Computed values

2H-AlN, Sc(Al)–Zr(Al), charge 0, spin 1/2, about C1 symmetry, nucleus: Al with 4 N at 1.88 to 1.89 Å, 3.2 Å from the atom with the most spin by r2SCAN on HSE06 geometries (remark: the isotropic part lacks core polarization) -> ²⁷Al isotropic hyperfine coupling constant 17.2 MHz, ²⁷Al dipolar hyperfine coupling b (A_∥ = a_iso + 2b) 0.80 MHz
α-Al2O3 in R-3c, rhombohedral, C(O)–Ga(Al), charge 0, spin 1, about C1 symmetry, nucleus: Al with 5 O at 1.85 to 1.99 Å and 1 C at 1.94 Å, 1.94 Å from the atom with the most spin by r2SCAN on HSE06 geometries (remark: the isotropic part lacks core polarization) -> ²⁷Al isotropic hyperfine coupling constant 3.34 MHz, ²⁷Al dipolar hyperfine coupling b (A_∥ = a_iso + 2b) 3.77 MHz
alpha-quartz GeO2, Al(Ge)–Hf(Ge), charge 0, spin 1/2, about C1 symmetry, nucleus: Al with 4 O at 1.71 to 1.81 Å, part of the defect, 1.81 Å from the atom with the most spin by DD-PBE0 on HSE06 geometries (remark: HSE06, which gave the structure, may spread the hole too far; the isotropic part lacks core polarization) -> ²⁷Al isotropic hyperfine coupling constant -29.8 MHz, ²⁷Al dipolar hyperfine coupling b (A_∥ = a_iso + 2b) 0.92 MHz